Simulation summary

1. trigonal HfSSe in P3m1: SevenNet-l3i5+D3(BJ) (machine-learned potential) bulk modulus 44 GPa
2. Ga2Al2SnO8 in C2/m, +2% biaxial strain in the (100) plane: PBEsol mean electron effective mass 0.30 m_e
3. orthorhombic HfF₂I₂ in Cmmm: r2SCAN calculated band gap 1.70 eV
4. berndtite (tin disulfide) in P3̄m1: GLLB-SC calculated smallest direct gap 2.830 eV; vs lab value: smallest direct gap 2.88 eV (CdI2 type (C6), direct transition, optical absorption)
5. hexagonal MnFe₂Pd in P6̄m2, lattice parameters set to MnFe₂Co values: PBE (remark: doubtful) net magnetic moment 0.18 μB/atom
6. trigonal Hf₂WSiC₄ in P3m1, at 2 GPa: r2SCAN volume 13.6 Å³/atom
7. rock-salt scandium nitride: PBEsol density of states within about 0.2 eV of the Fermi level 0.031 states/eV per atom, shear modulus (Hill average) 166.3 GPa, Young's modulus (Hill average) 396.4 GPa, elastic constant C11 429.4 GPa, elastic constant C12 106.4 GPa, elastic constant C44 169.7 GPa
8. cubic La₂Mn₂O₇ in Fd3̄m, lattice parameters set to Y₂Mn₂O₇ values: r2SCAN+rVV10 net magnetic moment 0.55 μB/atom